Calculated properties

Crystal, Symmetry, Functional, Bulk elastic modulus [GPa]
As1 Cu1 O2, C2, r2SCAN, 46
Al5 Zn3, R-3m, BEEF-vdW, 76
Au3 Na2 Rb1 Sb2, R-3m, SevenNet-l3i5+D3(BJ) (machine-learned potential), 30
Hg1 Se2 Sn1, R3m, rVV10, 21